DFT results

Calculations on amorphous 65Al₂O₃-22Sc₂O₃-13La₂O₃ (mol%) with a learned potential yield a density of 3.688 g/cm³, a total atomic number density of 79.905 atoms/nm³ and an average cation CN of 5.058. Calculations on amorphous Ta68Nb18Al14 oxide with r2SCAN+rVV10 (remark: a learned potential made the glass) yield a density of 6.60 g/cm³. Calculations on amorphous Zr65Ni35 with r²SCAN (remark: a learned potential made the glass) yield a density of 7.15 g/cm³. With r²SCAN, we obtain for amorphous Zr63Ti32Ni5 (remark: a learned potential made the glass) a density of 6.064 g/cm³, an average CN of 12.096, a mean bond distance of 3.074 Å and a formation energy E_f of 0.090 eV atom⁻¹.